Calculated properties

Calculations on Sn(In) in TaNbIn (I4mm) (site fraction 1/9) with mBEEF (remark: doubtful: it includes the strain energy of another functional's geometry) yield a substitution energy of -0.58 eV.
Calculations on neutral V(In) (site 1 of 6) in In₆AlP₅Sb₂ (P1) (simulation box of 28 atoms) with HSE06 yield a calculated gap between filled and empty levels of 0.000 eV.
Calculations on B24AuSi7 (Cm) (close pair) with r2SCAN+D3(BJ) (remark: doubtful: the cell isn't fully relaxed) yield a net spin moment of the cell of 0.964 μB, a largest spin moment on one atom of 0.087 μB and an interaction energy of the pair (negative for attraction) of -0.181 eV.
Calculations on Ag₉Cu₃Sn₄ (Pm) with PBEsol (remark: doubtful) yield a density of states within about 0.4 eV of the Fermi level of 0.286 states/eV per atom.
Calculations on Ni₈Sb (I4/mmm) with PBEsol+DMFT yield a largest lasting moment of a d shell in the paramagnet of 0.230 μB and a largest instantaneous moment of a d shell of 1.024 μB.
Calculations on orthorhombic CuGeO₃ with r2SCAN+D3(BJ) (remark: not the ground state) yield a largest spin moment on one atom of 0.694 μB.
Calculations on the HfTi₂Sb(001) surface (Cmcm) (7.8 Å thick) with HSE06 yield a work function of 4.01 eV.
Calculations on a 2D sheet of Sn₃Se₃S (P2₁/m) (1 ML) with optB86b-vdW yield an ionization potential of 5.00 eV.